First-principles data

Compound & Symmetry & Theory & Result \\
\hline
PO2 & P21/m & r2SCAN+rVV10 & hole density of states mass 2.1 m_e; effective density of valence states at 300 K 7.4e+19 per cm³; distance to the next valence band 0.00 eV \\
CdGeI4 & C2/m & r2SCAN+rVV10 & hole density of states mass 2.8 m_e; effective density of valence states at 300 K 1.2e+20 per cm³; distance to the next valence band 0.51 eV \\
C$_8$H$_7$CuO$_2$S & No. 7 & r2SCAN+rVV10 & hole density of states mass 1.4 m_e; effective density of valence states at 300 K 4e+19 per cm³; distance to the next valence band 1.06 eV \\
CuC$_3$N$_7$H$_4$ & No. 2 & r2SCAN+rVV10 & hole density of states mass 4.5 m_e; effective density of valence states at 300 K 2.4e+20 per cm³; distance to the next valence band of its spin 0.03 eV \\
PbVO$_3$Cl & No. 62 & r2SCAN+rVV10 & hole density of states mass 5.9 m_e; effective density of valence states at 300 K 3.6e+20 per cm³; distance to the next valence band 0.00 eV \\
Al$_2$S$_3$ (aluminum sulfide) & No. 36 & r2SCAN+rVV10 & hole density of states mass 2.5 m_e; effective density of valence states at 300 K 1e+20 per cm³; distance to the next valence band 0.14 eV \\
FeI2 & C2/m & r2SCAN+U+rVV10 & hole density of states mass 3.1 m_e; effective density of valence states at 300 K 1.4e+20 per cm³; distance to the next valence band of its spin 0.05 eV \\
LiScCl4 & P2/m & r2SCAN+rVV10 & hole density of states mass 4.2 m_e; effective density of valence states at 300 K 2.2e+20 per cm³; distance to the next valence band 0.00 eV \\